Calculated properties

DFT-HSE06 run on Cs₄Rb₂OTe₂ (C2/m, no. 12) (remark: doubtful: it includes the strain energy of another functional's geometry) finished: energy relative to the composition-weighted average of Cs₆OTe₂ and Rb₆OTe₂ in their P-3m1 forms = 5.049 meV/atom